r2SCAN predicts that NaAl₂F₇ (Imma) has a crystal density of 2.88 g cm⁻³, an energy relative to competing phases of 50 meV per atom and a cohesive energy per atom of 5.11 eV/atom. r2SCAN gives Ba₃CuTaN₄ (P4/nmm) a crystal density of 6.70 g cm⁻³, an energy relative to competing phases of 184 meV per atom, a cohesive energy per atom of 4.98 eV/atom and a D(E_F) of 0.31 per eV per atom. HSE06 predicts that Hg₃IBr₅ (Cmc2₁) has a calculated band gap E_g of 3.08 eV. PBE predicts that GdZnIn (P63mc) has a bulk elastic modulus of 61 GPa.